Calculated properties

1. W2IrCo (P4/mmm), on the lattice of W2IrRh: r2SCAN density of states N(E) averaged over approximately E_F ± 0.2 eV 0.570 states/eV per atom, mean Fermi velocity ⟨v_F⟩ 5.264 10⁵ m/s, Drude plasma energy ħω_p averaged over directions 6.021 eV, ω_p (basal plane) 6.526 eV, intraband plasma energy for polarisation parallel to the c axis 4.857 eV, orientationally averaged ρλ figure of merit 9.008 10⁻¹⁶ Ω m²
2. TiAgAu (I4mm): LDA density of states N(E) averaged over approximately E_F ± 0.2 eV 0.736 states/eV per atom, mean Fermi velocity ⟨v_F⟩ 1.671 10⁵ m/s, spin polarization near the Fermi level 13.80 %, highest spin magnetic moment among all atomic sites 0.239 Bohr magnetons
3. W2TiSe4Te2 (P3m1): rVV10 density of states N(E) averaged over approximately E_F ± 0.2 eV 0.423 states/eV per atom
4. HfRuIr6 (P4/mmm): LDA (VWN) density of states N(E) averaged over approximately E_F ± 0.2 eV 0.812 states/eV per atom
5. Mo2Ru (Cmme): GAM density of states N(E) averaged over approximately E_F ± 0.2 eV 1.136 states/eV per atom
6. BaPdIn2 (Cmcm): HSE06 density of states N(E) averaged over approximately E_F ± 0.2 eV 0.610 states/eV per atom
7. TiV (Pm-3m): r2SCAN-L (remark: not the ground state; doubtful) density of states N(E) averaged over approximately E_F ± 0.2 eV 2.295 states/eV per atom, mean Fermi velocity ⟨v_F⟩ 2.979 10⁵ m/s
8. MgTi2Rh3 (P4/mmm): PBEsol density of states N(E) averaged over approximately E_F ± 0.2 eV 0.696 states/eV per atom, VRH shear modulus G 68.10 GPa, Young's modulus (Voigt–Reuss–Hill average) 179.5 GPa, elastic tensor component C11 242.3 GPa, elastic tensor component C12 153.1 GPa, elastic tensor component C13 113.4 GPa
9. CoNi5 (P4/mmm), +0.8% uniaxial strain along [110]: mBEEF density of states N(E) averaged over approximately E_F ± 0.2 eV 1.006 states/eV per atom, spin polarization near the Fermi level -74.14 %, highest spin magnetic moment among all atomic sites 1.955 Bohr magnetons
10. HfAuCu4 (F-43m): r2SCAN-L density of states N(E) averaged over approximately E_F ± 0.2 eV 0.508 states/eV per atom
11. CaPtGeSi2 (I4mm): HSE06 density of states N(E) averaged over approximately E_F ± 0.2 eV 0.227 states/eV per atom, VRH shear modulus G 45.95 GPa, Young's modulus (Voigt–Reuss–Hill average) 120.5 GPa, elastic tensor component C11 154.9 GPa, elastic tensor component C12 72.81 GPa, elastic tensor component C13 80.72 GPa
12. Pt2CoAl3 (P4/mmm), +1.5% uniaxial strain along [110], other dimensions held: r2SCAN density of states N(E) averaged over approximately E_F ± 0.2 eV 0.518 states/eV per atom, strain energy per atom 2.796 meV per atom, uniaxial normal stress (compression negative) 4.362 GPa
13. LaRh2Zn3 (P6/mmm), +2% uniaxial strain along [1-100]: vdW-DF3-opt1 density of states N(E) averaged over approximately E_F ± 0.2 eV 0.483 states/eV per atom
14. HgNi (Pm-3m): PBEsol density of states N(E) averaged over approximately E_F ± 0.2 eV 0.615 states/eV per atom, mean Fermi velocity ⟨v_F⟩ 5.415 10⁵ m/s
15. Mo2Ru3Ni (P-6m2): PBEsol density of states N(E) averaged over approximately E_F ± 0.2 eV 1.147 states/eV per atom, spin polarization near the Fermi level -9.58 %, highest spin magnetic moment among all atomic sites 0.232 Bohr magnetons
16. WV2 (Fd-3m): r2SCAN density of states N(E) averaged over approximately E_F ± 0.2 eV 0.496 states/eV per atom, VRH shear modulus G 100.4 GPa, Young's modulus (Voigt–Reuss–Hill average) 265.6 GPa, elastic tensor component C11 392.0 GPa, elastic tensor component C12 178.8 GPa, elastic tensor component C44 96.45 GPa
17. BaAlF6 (Fm-3m): r2SCAN density of states N(E) averaged over approximately E_F ± 0.2 eV 1.860 states/eV per atom
18. ZrAuGe2 (P4/nmm): OFR2 density of states N(E) averaged over approximately E_F ± 0.2 eV 0.429 states/eV per atom
19. Ti2Co (I4/mcm), on the lattice of Zr2Co: TPSS density of states N(E) averaged over approximately E_F ± 0.2 eV 1.373 states/eV per atom
20. ScMo2Si2 (P4/mbm), on the lattice of ScNb2Si2: r2SCAN+SOC density of states N(E) averaged over approximately E_F ± 0.2 eV 0.649 states/eV per atom
21. RbAgAsCl6 (C2), on the lattice of KAgAsCl6: PBEsol (remark: doubtful: the average over energy may be far from the value at the Fermi level itself, and can even change the other way) density of states N(E) averaged over approximately E_F ± 0.2 eV 0.553 states/eV per atom
22. BaMgAu2In2 (P-3m1): AM05 density of states N(E) averaged over approximately E_F ± 0.2 eV 0.466 states/eV per atom
23. Ag2CuAsTe4 (I-4), -1% biaxial strain in the (110) plane: TM density of states N(E) averaged over approximately E_F ± 0.2 eV 0.241 states/eV per atom
24. WAlO4 (Cmmm), -1.5% uniaxial strain along [001]: LDA density of states N(E) averaged over approximately E_F ± 0.2 eV 0.216 states/eV per atom